1T'-molybdenum(IV) telluride by PBEsol+DMFT -> long-time d-shell moment in the paramagnet (maximum over sites) 0.090 μ_B, maximum instantaneous local moment of a d shell 1.755 μ_B, m*/m_band 1.065
Cu5NiPt2 in #115 by PBEsol -> mean density of states in a window of roughly ±0.4 eV centred on E_F 0.765 states/eV per atom, Voigt–Reuss–Hill shear modulus 71.86 GPa, Young's modulus (Voigt–Reuss–Hill average) 193.2 GPa, elastic modulus C11 259.7 GPa, elastic modulus C12 179.4 GPa, elastic modulus C13 180.1 GPa
Sn6Au2Pd(100) surface in #12, 20.2 Å thick by HSE06 (remark: doubtful: it includes the strain energy of another functional's geometry) -> E_surf 0.65 J m⁻²
PbSn3Zn2Rh8Fe2 in #139 by PBEsol -> mean density of states in a window of roughly ±0.4 eV centred on E_F 0.693 states/eV per atom, DOS spin polarization near E_F -56.77 %, highest zone-center phonon frequency of the computed cell 224.2 cm^-1, largest single-site spin moment (m_max) 3.165 μ_B, excess enthalpy over a mechanical mixture of P4/mmm FeRh4ZnPb2 and P4/mmm FeRh4ZnSn2 3.283 meV/atom
Al4Cu4WTa3 in #8, zirconium substitutional on tantalum (Zr(Ta)) (next to 5 Al, 7 Cu, 3 Ta and 1 W), 11.1% Zr substitution by optB88-vdW (remark: doubtful: the average over energy may be far from the value at the Fermi level itself, and can even change the other way) -> mean density of states in a window of roughly ±0.4 eV centred on E_F 0.477 states/eV per atom
kyanite (Al2SiO5), ruthenium substitutional on aluminum (Ru(Al)) (site 1 of 4), 1 out of 8 by BLYP (remark: doubtful: it includes the strain energy of another functional's geometry) -> energy of substitution 6.77 eV
GaAl5Se6 in #8 by LDA (remark: doubtful) -> average electron effective mass 0.38 m_0
In2Pd4LaMg in #166 by r2SCAN -> formation enthalpy -0.74 eV/atom
Co2La2Si in #166 by TM -> mean density of states in a window of roughly ±0.4 eV centred on E_F 1.077 states/eV per atom
rock-salt indium(II) selenide, gadolinium substitutional on indium (Gd(In)), 1 out of 16 by SCAN+rVV10 -> mean density of states in a window of roughly ±0.4 eV centred on E_F 0.400 states/eV per atom, DOS spin polarization near E_F 0.92 %, net magnetic moment of the simulation cell (spin only) 7.256 μ_B, largest single-site spin moment (m_max) 6.877 μ_B
Ru3Ca2O10 in #12 by PBEsol -> formation enthalpy -1.57 eV/atom
CuYSrS3 in #63, phosphorus substitutional on sulfur (P(S)) (5-fold site), 1 out of 18 by HSE06 -> calculated widest band gap in the vicinity of the Fermi level 1.916 eV, calculated electronic gap between occupied and empty levels 0.000 eV
Cu8Au2Si in #12 by SevenNet-l3i5 (machine-learned potential) (remark: without LO-TO splitting) -> maximum zone-center phonon frequency (no LO-TO splitting) 252 cm^-1
InTe (indium(II) telluride) in #225, sodium substitutional on indium (Na(In)), 1 out of 16 by v2-sregTM -> mean density of states in a window of roughly ±0.4 eV centred on E_F 0.427 states/eV per atom
Ti2MoCu in Fm-3m by PBEsol -> mean density of states in a window of roughly ±0.2 eV centred on E_F 0.799 states/eV per atom, average electron speed at the Fermi level 3.453 10⁵ m/s, Voigt–Reuss–Hill shear modulus 66.45 GPa, Young's modulus (Voigt–Reuss–Hill average) 176.4 GPa, elastic modulus C11 239.5 GPa, elastic modulus C12 135.2 GPa
In4PAs2Sb in #121, tin substitutional on indium (Sn(In)), 1 out of 16 by PBEsol -> energy of substitution 0.68 eV
Hf4FeSi in P4/mcc, (101) surface, 4.1 Å film by GAM -> mean density of states in a window of roughly ±0.2 eV centred on E_F 1.102 states/eV per atom
SnAuBa, (11-20)-oriented slab, approximately 12 Å thick, with Si on the outermost Sn sites by HSE06 -> calculated band-gap energy 0.00 eV
AlPt2Co3 in #123 by r2SCAN -> net magnetic moment μ 0.96 μ_B/atom
HfTiNi2Ge4 in P4mm, V substituting for Hf, 1 in 4 by r2SCAN+SOC (remark: doubtful: it includes the strain energy of another functional's geometry) -> energy of substitution 1.51 eV
Na2TiO3 in C2/c, (001) surface, 7.5 Å film by HSE12s -> calculated band-gap energy 5.04 eV
NiFe2Mn in #156 by HSE06 (remark: doubtful: it includes the strain energy of another functional's geometry) -> formation enthalpy 0.13 eV/atom
Pd2PtCo3, (100)-oriented slab, slab thickness of about 11 Å, surface indexed in the ordered cell by HSE06 -> mean density of states in a window of roughly ±0.2 eV centred on E_F 0.371 states/eV per atom, DOS spin polarization near E_F -34.73 %, largest single-site spin moment (m_max) 2.328 μ_B
Al5Rh6Hf in #65 by HSE06 -> mean density of states in a window of roughly ±0.4 eV centred on E_F 0.298 states/eV per atom